Calculated properties

compound; system; functional; remark; min. d(Sn–Cu), adsorbate Sn to surface Cu [Å]
bis(1-dimethylamino-2-methyl-2-propoxo)tin adsorbed on bare Cu(111); adsorbed as the whole molecule, 0.67 per square nanometre; rev-vdW-DF2; partly dissociated, with a bond stretched by over 18%; 2.54